Computed values

VGe3 (Pm-3n, no. 223), +0.75% [111] uniaxial strain by PBE (remark: doubtful) → spin polarization around the Fermi energy -37.11 %
V2W2Se7Te (P3m1, no. 156) by LDA (remark: doubtful: the smearing may have much effect on the result) → spin polarization around the Fermi energy -8.87 %, max. atomic spin moment ms 0.490 μ_B
PrNi2Sb2 (I4/mmm, no. 139), pressure: 1.5 GPa by r²SCAN (remark: not the ground state) → spin polarization around the Fermi energy 67.31 %, max. atomic spin moment ms 2.367 μ_B
Zr2WVSe8, nanosheet by PBEsol → spin polarization around the Fermi energy 15.76 %, max. atomic spin moment ms 1.117 μ_B
CoPtSSe (P-6m2) by PBE (remark: not the ground state) → spin polarization around the Fermi energy -18.15 %
LaMn3Si2 (P6/mmm, no. 191), cell parameters taken from LaOs3Si2 by PBEsol → spin polarization around the Fermi energy -61.47 %, max. atomic spin moment ms 2.281 μ_B
CuZnO2 (P3m1, no. 156) by PBE (remark: doubtful) → spin polarization around the Fermi energy -42.12 %
NiCoC2O6 (R-3, no. 148) by LDA (remark: doubtful) → spin polarization around the Fermi energy -73.58 %
Ti4Ir5Ni (P4/mmm) by r2SCAN+rVV10 → spin polarization around the Fermi energy -19.93 %
Mo4GaSe8 (F-43m), -1.6% biaxial strain in the (001) plane by PBE (remark: doubtful: the smearing may have much effect on the result) → spin polarization around the Fermi energy -28.25 %, max. atomic spin moment ms 0.228 μ_B
IrRh2Co9 (P-62m), +1.5% biaxial strain in the (0001) plane by PBE → spin polarization around the Fermi energy -35.65 %, max. atomic spin moment ms 1.785 μ_B, strain energy Es 7.136 meV/atom, avg. in-plane stress (+ = tension) 6.459 GPa
Co2CuIn (P3m1, no. 156) by LAK (remark: doubtful) → spin polarization around the Fermi energy -69.55 %